Computed values

## Pd2B (Pnnm, no. 58)
vdW-DF2 results
density of states N(E) averaged over approximately E_F ± 0.4 eV: 0.304 states/eV per atom

## MgRuNiGa (F-43m, no. 216), (110) slab, 4.2 Å film
BEEF-vdW results
remark: doubtful: it includes the strain energy of another functional's geometry
surface energy: 1.40 J/m²

## TiMn2Al (P4/mmm, no. 123)
DFT-r2SCAN results
remark: doubtful
density of states N(E) averaged over approximately E_F ± 0.4 eV: 0.546 states/eV per atom
spin polarization near the Fermi level: -30.88 %
maximum site-projected spin moment: 2.562 Bohr magnetons

## V4C3 (R-3m), (11-20) surface, 7.2 Å film
DFT-HSE06 results
remark: doubtful: it includes the strain energy of another functional's geometry
surface energy: 3.47 J/m²

## NiAu6Cu5 (Immm, no. 71), (001) slab, 17.9 Å film
HSE03 results
remark: doubtful: it includes the strain energy of another functional's geometry
surface energy: 1.12 J/m²

## Se3S5 (P1, no. 1)
rev-vdW-DF2 results
volume per atom: 25.8 Å3/atom

## Ta2MoSi2 (P4/mbm), (100) surface, 13.1 Å film
DFT-r2SCAN results
surface energy: 2.53 J/m²

## Ta7Cr6 (R-3m, no. 166), (10-11) slab, 8.4 Å film
DFT-r2SCAN results
mean nearest-neighbour distance: 2.484 Å
film thickness t from the outermost nuclear positions: 7.495 Å
min. internuclear distance: 1.893 Å

## InSnAu4Sb2Bi4 (Pm, no. 6)
MACE-MPA-0 (machine-learned potential) results
ΔH_f: -0.06 eV per atom

## ScRhZn4 (F-43m, no. 216), Ti dopant on a Sc site (TiSc), 1 in 4
r2SCAN+D3(BJ)-ATM results
cell spin magnetic moment: 1 Bohr magnetons
maximum site-projected spin moment: 1.000 Bohr magnetons

## RbKCuAs (P2_1/m, no. 11), Cs dopant on a Rb site (CsRb), 1 in 8
DFT-HSE06 results
theoretical largest spacing between adjacent energy levels near the Fermi level: 1.743 eV
theoretical E_gap (HOMO-LUMO): 1.743 eV

## Mo2CoNi2Si4 (P-3m1, no. 164), (10-10) slab, 9.8 Å film
DFT-HSE06 results
remark: doubtful: it includes the strain energy of another functional's geometry
surface energy: 1.47 J/m²